Computed values

DFT-r2SCAN gives S trapped at a vacancy of Ti in TiSi2 (Cmcm) (S next to 8 Si) (remark: rough, from a coarse k-mesh) a relaxation volume ΔV_rel of 10.0 Å3.

DFT-r2SCAN predicts that He bound to the Si vacancy in zirconium disilicide (Cmcm) (lowest-energy Si site, He coordinated by 4 Zr and 6 Si) (remark: rough, from a coarse k-mesh) has a relaxation volume ΔV_rel of -1.4 Å3.

DD-r²SCAN predicts that the aluminum–yttrium complex (Al_Zr–Y_Hf) in HZO (Pc) (ordered phase of the alloy, minimum-energy defect configuration at each q) (remark: not checked against measurements) has a V_rel (q = -2, EF = VBM) of 4.5 Å3, a relaxation volume ΔV_rel of the -2 charge state, Fermi energy at the conduction band edge of 0.2 Å3, a rate of change of the formation energy with equibiaxial tensile strain in (001), charge -2, Fermi level at the top of the valence band of -34 meV/% and a first derivative of the defect formation energy with respect to tensile strain, [100] uniaxial stress, q = -2, Fermi level pinned at the top of the valence band of 20 meV/%.

DFT-PBEsol gives a gallium interstitial (Ga_i) in α-quartz germania (P3121) (in the lowest-lying minimum on its diffusion path) (remark: a rival form or path lies close; not checked against measurements) a V_rel (q = +3, EF = VBM) of 1.5 Å3 and a relaxation volume ΔV_rel of the +3 charge state, Fermi energy at the conduction band edge of 16.4 Å3.

DFT-HSE06 predicts that the fluorine–fluorine complex (F_O–F_O) in disilicon dinitride oxide (Cmc21) (ground-state configuration in each charge state) (remark: the pair may not be bound; not checked against measurements) has a V_rel (q = -2, EF = VBM) of -8.3 Å3, a relaxation volume ΔV_rel of the -2 charge state, Fermi energy at the conduction band edge of -26.9 Å3, a rate of change of the formation energy with equibiaxial tensile strain in (001), charge -2, Fermi level at the top of the valence band of 253 meV/% and a first derivative of the defect formation energy with respect to tensile strain, [100] uniaxial stress, q = -2, Fermi level pinned at the top of the valence band of 156 meV/%.

DFT-HSE06 gives the oxygen–oxygen complex (O_F–O_F) in calcium fluoride (Fm-3m) (ground-state configuration in each charge state) (remark: not checked against measurements) a V_rel (q = +1, EF = VBM) of 7.8 Å3 and a relaxation volume ΔV_rel of the +1 charge state, Fermi energy at the conduction band edge of 20.0 Å3.

RPBE gives interstitial iodine diffusion in nickel (Fm-3m) (ferromagnetic, at rest I takes a site of Ni and pushes that atom out, at the highest saddle for diffusion in three dimensions, I next to 8 Ni, host Ni displaced off the lattice sites) (remark: rough, from a coarse k-mesh) a relaxation volume ΔV_rel of 35.2 Å3.

RPBE gives a titanium-vacancy complex (Ti_Nb–V_Nb) in niobium metal (in the lowest-lying minimum on its diffusion path) (remark: a rival form or path lies close; the same calculation in PBEsol missed its lab check) a relaxation volume ΔV_rel of -8.6 Å3.

DFT-r2SCAN predicts that the nitrogen–titanium complex (N_O–Ti_In) in bixbyite indium(III) oxide (ground-state configuration in each charge state) (remark: not checked against measurements) has a V_rel (q = +3, EF = VBM) of 3.7 Å3 and a relaxation volume ΔV_rel of the +3 charge state, Fermi energy at the conduction band edge of 19.9 Å3.

DFT-HSE06 predicts that the silicon–silicon complex (Si_As–Si_As) in gallium(III) arsenide (ground-state configuration in each charge state) has a V_rel (q = -1, EF = VBM) of -1.4 Å3, a relaxation volume ΔV_rel of the -1 charge state, Fermi energy at the conduction band edge of -20.2 Å3, a minimum dE_f/dε over defect orientations for biaxial tensile strain in the (001) plane, q = -1, EF at the VBM of -10 meV/%, a maximum dE_f/dε over defect orientations for biaxial tensile strain in the (001) plane, q = -1, EF at the VBM of 43 meV/%, a strain sensitivity of the defect formation energy under [110] uniaxial tensile stress, signed minimum over orientations (q = -1, Fermi level at VBM) of -14 meV/% and a formation energy change per unit tensile strain under [110] uniaxial stress, highest value over orientations, q = -1, EF at the valence band maximum of 56 meV/%.

DD-r²SCAN predicts that Hf on Al's site next to La on Al's site in alpha-Al2O3 (R-3c) (in its lowest form at each charge) (remark: not checked against measurements) has a V_rel (q = -1, EF = VBM) of 33.4 Å3 and a relaxation volume ΔV_rel of the -1 charge state, Fermi energy at the conduction band edge of 25.3 Å3.

DFT-HSE06 predicts that Mn on Ga's site next to a vacancy of N in wurtzite GaN (P63mc) (in its lowest form at each charge) (remark: not checked against measurements) has a V_rel (q = -1, EF = VBM) of -1.4 Å3, a relaxation volume ΔV_rel of the -1 charge state, Fermi energy at the conduction band edge of -7.5 Å3, a rate of change of the formation energy with equibiaxial tensile strain in (001), charge -1, Fermi level at the top of the valence band of 62 meV/%, a strain sensitivity of the defect formation energy under [100] uniaxial tensile stress, signed minimum over orientations (q = -1, Fermi level at VBM) of -29 meV/% and a formation energy change per unit tensile strain under [100] uniaxial stress, highest value over orientations, q = -1, EF at the valence band maximum of 46 meV/%.

DFT-HSE06 gives La on Hf's site next to Nb on Hf's site in monoclinic HfO2 (P21/c) (in its lowest form at each charge) (remark: not checked against measurements) a V_rel (q = +1, EF = VBM) of 11.0 Å3 and a relaxation volume ΔV_rel of the +1 charge state, Fermi energy at the conduction band edge of 11.0 Å3.

DFT-HSE06 predicts that the nitrogen–zirconium complex (N_O–Zr_Ga) in β-gallium(III) oxide (ground-state configuration in each charge state) (remark: the pair may not be bound; not checked against measurements) has a V_rel (q = +1, EF = VBM) of 10.4 Å3 and a relaxation volume ΔV_rel of the +1 charge state, Fermi energy at the conduction band edge of 17.9 Å3.

DFT-HSE06 predicts that the silver–lithium complex (Ag_Zn–Li_Zn) in zinc(II) oxide (ground-state configuration in each charge state) (remark: the pair may not be bound; not checked against measurements) has a V_rel (q = -2, EF = VBM) of 4.4 Å3, a relaxation volume ΔV_rel of the -2 charge state, Fermi energy at the conduction band edge of -0.8 Å3, a rate of change of the formation energy with equibiaxial tensile strain in (001), charge -2, Fermi level at the top of the valence band of -29 meV/%, a strain sensitivity of the defect formation energy under [100] uniaxial tensile stress, signed minimum over orientations (q = -2, Fermi level at VBM) of -9 meV/% and a formation energy change per unit tensile strain under [100] uniaxial stress, highest value over orientations, q = -2, EF at the valence band maximum of -7 meV/%.

DFT-r2SCAN gives Nb on Zr's site next to Sr on Zr's site in monoclinic ZrO2 (P21/c) (in its lowest form at each charge) (remark: the pair may not be bound; not checked against measurements) a V_rel (q = -3, EF = VBM) of 17.1 Å3 and a relaxation volume ΔV_rel of the -3 charge state, Fermi energy at the conduction band edge of 16.8 Å3.

DD-r²SCAN predicts that the germanium–titanium complex (Ge_Al–Ti_Al) in aluminum nitride (ground-state configuration in each charge state) (remark: the pair may not be bound; not checked against measurements) has a V_rel (q = +2, EF = VBM) of 3.7 Å3, a relaxation volume ΔV_rel of the +2 charge state, Fermi energy at the conduction band edge of 17.7 Å3, a rate of change of the formation energy with equibiaxial tensile strain in (001), charge +2, Fermi level at the top of the valence band of 99 meV/%, a strain sensitivity of the defect formation energy under [100] uniaxial tensile stress, signed minimum over orientations (q = +2, Fermi level at VBM) of 29 meV/% and a formation energy change per unit tensile strain under [100] uniaxial stress, highest value over orientations, q = +2, EF at the valence band maximum of 41 meV/%.

DFT-r2SCAN predicts that the carbon–vacancy complex (C_i–V_Al) in tantalum trialuminide (I4/mmm) (Al(4d) vacancy, DO22 structure) has a relaxation volume in a 256-site supercell of 5.7 Å3, a distance from the point-defect atom to the closest aluminum atom of 1.96 Å, an offset of the C atom from the centre of the vacant lattice site of 2.18 Å and a Bader charge of the C defect atom of -2.76 e.

DFT-r2SCAN gives interstitial boron diffusion in molybdenum disilicide (I4/mmm) (highest TS for [001] diffusion, B coordination: 6 Si + 2 Mo) (remark: rough, from a coarse k-mesh) a relaxation volume ΔV_rel of 11.6 Å3.

DFT-r2SCAN predicts that ruthenium on the gallium site (Ru_Ga) in gallium(III) phosphide (ground-state configuration in each charge state) (remark: not checked against measurements) has a defect relaxation volume for q = 0 of -4.1 Å3, a (dE_f/dε_∥)_min over orientations, (001) biaxial strain, tension positive, q = 0 of -10 meV/%, a maximum dE_f/dε over defect orientations for biaxial tensile strain in the (001) plane, charge state 0 of 44 meV/%, a strain sensitivity of the defect formation energy under [110] uniaxial tensile stress, signed minimum over orientations (q = 0) of -38 meV/% and a dE_f/dε for uniaxial stress ∥ [110] (ε > 0 in tension, q = 0, max. over orientations) of 28 meV/%.

DFT-HSE06 predicts that the carbon–carbon complex (C_Si–C_Si) in low quartz (silicon dioxide) (ground-state configuration in each charge state) (remark: depends on the cell's size; the pair may not be bound; not checked against measurements) has a defect relaxation volume for q = 0 of -65.3 Å3, a dE_f/dε for biaxial strain in the (001) plane, tension positive, q = 0 of 223 meV/%, a strain sensitivity of the defect formation energy under [100] uniaxial tensile stress, signed minimum over orientations (q = 0) of 79 meV/% and a dE_f/dε for uniaxial stress ∥ [100] (ε > 0 in tension, q = 0, max. over orientations) of 137 meV/%.

DFT-r2SCAN predicts that the boron–fluorine complex (B_Be–F_O) in α-beryllia (ground-state configuration in each charge state) (remark: not checked against measurements) has a V_rel (q = -1, EF = VBM) of 10.7 Å3, a relaxation volume ΔV_rel of the -1 charge state, Fermi energy at the conduction band edge of 2.8 Å3, a rate of change of the formation energy with equibiaxial tensile strain in (001), charge -1, Fermi level at the top of the valence band of -338 meV/%, a strain sensitivity of the defect formation energy under [100] uniaxial tensile stress, signed minimum over orientations (q = -1, Fermi level at VBM) of -148 meV/% and a formation energy change per unit tensile strain under [100] uniaxial stress, highest value over orientations, q = -1, EF at the valence band maximum of -93 meV/%.

DFT-r2SCAN gives the platinum–hydrogen complex (Pt_Si–H_i) in silicon (ground-state configuration in each charge state) a defect relaxation volume for q = 0 of 1.4 Å3, a (dE_f/dε_∥)_min over orientations, (001) biaxial strain, tension positive, q = 0 of -26 meV/%, a maximum dE_f/dε over defect orientations for biaxial tensile strain in the (001) plane, charge state 0 of -3 meV/%, a strain sensitivity of the defect formation energy under [110] uniaxial tensile stress, signed minimum over orientations (q = 0) of -37 meV/% and a dE_f/dε for uniaxial stress ∥ [110] (ε > 0 in tension, q = 0, max. over orientations) of 35 meV/%.

DFT-r2SCAN predicts that the nitrogen–titanium complex (N_C–Ti_Si) in 4H-silicon carbide (ground-state configuration in each charge state) (remark: not checked against measurements) has a defect relaxation volume for q = 0 of 3.9 Å3, a dE_f/dε for biaxial strain in the (001) plane, tension positive, q = 0 of -172 meV/%, a strain sensitivity of the defect formation energy under [100] uniaxial tensile stress, signed minimum over orientations (q = 0) of -76 meV/% and a dE_f/dε for uniaxial stress ∥ [100] (ε > 0 in tension, q = 0, max. over orientations) of -54 meV/%.